Simulation summary

We ran PBE on SmIrAl4Si2 [P4/mmm] and found that its formation energy from the elements is -0.6 eV atom⁻¹. When K2PbNi2(CN)4 [Fmm2] (spin-paired calculation) is calculated with r2SCAN, the density ρ is 3.67 g/cm^3 and the cohesive energy of the solid is 5.01 eV atom⁻¹. When CsOCN [Ima2] is calculated with r2SCAN, the magnetization M is 0.0 μB per atom. We ran PBE on LiFeF3 [P-1] and found that its density ρ is 3.58 g/cm^3 and its cohesive energy of the solid is 4.32 eV atom⁻¹. We ran r2SCAN+rVV10 on K3LiTi4O10 [Cm] and found that its density ρ is 3.31 g/cm^3 and its cohesive energy of the solid is 5.89 eV atom⁻¹. We ran PBE on Cs7Rb3Se5 [I-4m2] and found that its formation energy from the elements is -1.1 eV atom⁻¹. When CsBaMg3P3 [P4/nmm] is calculated with LAK, the magnetization M is 0.0 μB per atom. We ran r2SCAN on NiTiS2 [P-3m1] and found that its average volume per atom is 14 A^3/atom. We ran HSE06 on NaHg2O2I [P6222] and found that its theoretical energy band gap is 2.6 eV. When Gd2OsIn8 [P4/mmm] is calculated with r2SCAN, the bulk modulus K is 72 GPa. We ran r2SCAN+U on Co2F5 [C2/c] and found that its density ρ is 4.21 g/cm^3 and its signed distance to the hull of all other phases (positive above) is 43 meV per atom. When LiMgAlAs2 [P-4m2] is calculated with r2SCAN+rVV10, the formation energy from the elements is -0.6 eV atom⁻¹. When La3Si2B12 [Cmmm] is calculated with r2SCAN, the formation energy from the elements is -0.6 eV atom⁻¹. When LuMgRuBi [F-43m] is calculated with r2SCAN, the density ρ is 10.74 g/cm^3, the signed distance to the hull of all other phases (positive above) is 421 meV per atom, the cohesive energy of the solid is 3.75 eV atom⁻¹ and the N(EF) is 0.37 per eV per atom. We ran r2SCAN+D4 on Ag3PS3 [R3m] and found that its density ρ is 5.27 g/cm^3. We ran r2SCAN on LuFe4Ge2 [Pnnm] and found that its average volume per atom is 15 A^3/atom.